Computed values

GaAlIn6S8 in #38, +1.2% (010) biaxial strain / MACE-MPA-0 (machine-learned potential) / cell volume per atom: 27.2 Å3/atom
PdV6Si in #200 / MACE-MPA-0 (machine-learned potential) / Hill-averaged shear modulus G_H: 71.71 GPa / Young's modulus (Voigt–Reuss–Hill average): 188.8 GPa / C11: 274.0 GPa / C12: 119.5 GPa / C44: 68.26 GPa
Cu6Au in #166 / EAM (force field) / K_0: 124 GPa
HgMgSeTe in Pmm2 / PET-OMat-S (machine-learned potential) (remark: without LO-TO splitting) / highest Γ-point phonon frequency: 258 cm⁻¹